DFT results

tantalum (Ta) (Im$\bar{3}$m), interstitial bromine diffusion, Br$_{2}$ atmosphere at 1 bar, treated as a dilute solid solution with no compound precipitation by r2SCAN+rVV10 + harmonic transition-state theory on rescaled r2SCAN geometries and vibrations (remark: not checked against measurements) -> log₁₀ of the permeability Φ (atoms m⁻¹ s⁻¹) at 100 °C -41.3, log₁₀ of the permeability Φ (atoms m⁻¹ s⁻¹) at 400 °C -15.3, log₁₀ of the permeability Φ (atoms m⁻¹ s⁻¹) at 800 °C -3.2
Au (Fm-3m), N migration by the interstitial mechanism, under 1 bar each of NH3 and H2, as if the solution stayed dilute and no compound formed by r2SCAN+rVV10 + harmonic transition-state theory on rescaled r2SCAN geometries and vibrations (remark: the same calculation in r2SCAN missed its lab check on diffusivities) -> log₁₀ of the permeability Φ (atoms m⁻¹ s⁻¹) at 100 °C -45.0, log₁₀ of the permeability Φ (atoms m⁻¹ s⁻¹) at 400 °C -14.2, log₁₀ of the permeability Φ (atoms m⁻¹ s⁻¹) at 800 °C 0.3